CF2O adsorbed on Ir(211) by rev-vdW-DF2 (remark: this method missed its lab check) -> adsorption energy (negative if bound) -1.09 eV, formation energy (against H2O(g), CH4(g), HF(g) and H2(g)) 1.68 eV
Si(OEt)4 adsorbed on Si(100)-(2×1), with one NH2 and one H on each dimer, and every NH2 on the same side of the row, molecular adsorption, coverage 0.85 nm⁻² by RPBE-D3//r²SCAN+rVV10 (remark: not checked against measurements) -> adsorption energy (negative if bound) -0.76 eV
Ta(CH₃O)₅* on Al-terminated Al₃Ta(110) by r²SCAN+rVV10//rev-vdW-DF2 (remark: the same calculation in rev-vdW-DF2 missed its lab check; some starts fell apart, so it may be short-lived) -> adsorption energy (negative if bound) -3.80 eV, formation energy (against Ta(s), CH4(g), H2O(g) and H2(g)) -1.39 eV
Co(EtCp)2 adsorbed on α-cristobalite SiO2(101) with 4.9 single silanols per nm², molecular adsorption, coverage 0.61 nm⁻² by r²SCAN+rVV10 (remark: this method missed its lab check) -> adsorption energy (negative if bound) -0.89 eV
MeSH adsorbed on Ru(0001), with a full layer of H in fcc hollows, molecular adsorption, coverage 0.99 nm⁻² by RPBE (remark: not checked against measurements) -> adsorption energy (negative if bound) -0.02 eV
SiF4 adsorbed on fluorinated α-Al2O3(0001), with 15.3 bridging F per nm², coverage 0.73 per nm², intact by RPBE-D3//r²SCAN+rVV10 (remark: not checked against measurements) -> adsorption energy (negative if bound) -0.21 eV
SiH(NMe2)3 adsorbed on bare β-Ga2O3(010), molecular adsorption, coverage 0.73 nm⁻² by rev-vdW-DF2//r²SCAN+rVV10 (remark: not checked against measurements; the surface is metastable, as it has a lower form; at best metastable, as a reacted form is lower in r2SCAN+rVV10) -> adsorption energy (negative if bound) -2.81 eV
PhSH adsorbed on Si0.5Ge0.5(100)-(2×1), with one H on each dimer atom, coverage 0.82 per nm², intact by HSE06-D3//r²SCAN+rVV10 (remark: not checked against measurements; one random arrangement of the alloy) -> adsorption energy (negative if bound) -0.57 eV
Ti(NMe2)4 adsorbed on AlN(0001), with NH2 on three in four of the top Al atoms and NH3 on the rest, molecular adsorption, coverage 1.00 nm⁻² by RPBE-D3//r²SCAN+rVV10 (remark: not checked against measurements; the slab has an unscreened polarization field) -> adsorption energy (negative if bound) -0.73 eV
BF₃ adsorbed on hydroxylated bixbyite Y₂O₃(111) with 3.1 × 10¹⁴ bridging OH per cm², molecular adsorption, coverage 0.52 nm⁻² by ωB97M-V//r²SCAN+rVV10 (remark: not checked against measurements) -> adsorption energy (negative if bound) -3.11 eV
SiH₃(NiPr₂) on the bare platinum (111) surface, molecular adsorption, coverage 0.94 nm⁻² by r²SCAN+rVV10 (remark: this method missed its lab check; at best metastable, as a reacted form is lower in r2SCAN+rVV10) -> adsorption energy (negative if bound) -1.03 eV
H2 adsorbed on Al-terminated θ-CuAl2(001) precovered with 15.7 Al per nm², periodic surface cell of 1.46 square nanometres by RPBE//rev-vdW-DF2 (remark: the same calculation in rev-vdW-DF2 missed its lab check on clean surfaces; a stray imaginary mode, so a lower structure may lie near) -> adsorption energy (negative if bound) 0.01 eV, change in adsorption energy from the clean surface (positive if weaker) 0.00 eV
MoO2Cl2 adsorbed on bare monoclinic WO3(001), coverage 0.92 per nm², intact by r²SCAN+rVV10 (remark: not checked against measurements) -> adsorption energy (negative if bound) -1.24 eV
SiMe3(OH) adsorbed on amorphous HfO2 with 6.7 OH per nm², coverage 0.84 per nm², intact by ωB97M-V//r²SCAN+rVV10 (remark: not checked against measurements; one small patch, and a learned potential made the glass) -> adsorption energy (negative if bound) -1.35 eV
Ti(CH3CH(CH3)O)4 adsorbed on Si-terminated C54-TiSi2(111) by r²SCAN+rVV10//rev-vdW-DF2 (remark: the same calculation in rev-vdW-DF2 missed its lab check) -> adsorption energy (negative if bound) -2.00 eV, formation energy (against Ti(s), CH4(g), H2O(g) and H2(g)) 3.08 eV
adsorbed AlCl₃ on a bare β-Mo₂N (001) surface, molecular adsorption, coverage 0.69 nm⁻² by rev-vdW-DF2 (remark: the same calculation in r2SCAN+rVV10 missed its lab check; counts from the monomer, though the vapour can be largely dimers; the surface is metastable, as it has a lower form) -> adsorption energy (negative if bound) -2.97 eV